Mn2ZnN [Cmcm, orthorhombic] by DFT-r2SCAN -> shear modulus 76 GPa, Young's modulus 184 GPa
Ca4Ir3O10 [P21/c] by DFT-r2SCAN -> shear modulus 31 GPa, Young's modulus 85 GPa
Ni2NbBO6 [Pnma, orthorhombic] by r²SCAN+U -> shear modulus 91 GPa, Young's modulus 235 GPa
NiAs-type ScTe [P63/mmc, hexagonal] by DFT-r2SCAN -> shear modulus 37 GPa, Young's modulus 94 GPa
ZrNbC2 [R-3m, rhombohedral] by DFT-PBEsol -> shear modulus 199 GPa, Young's modulus 482 GPa [observed: Zr0.5Nb0.5C (alloy, Fm-3m): Young's modulus 451 GPa (before irradiation)]
Sb8Se3 [R-3m, rhombohedral] by r²SCAN+D4 -> shear modulus 22 GPa, Young's modulus 55 GPa
K2B2S7 [C2/c] by r²SCAN+rVV10 -> shear modulus 12 GPa, Young's modulus 31 GPa
CaCu2O2 [I41/amd] by r²SCAN+U+rVV10 -> shear modulus 35 GPa, Young's modulus 95 GPa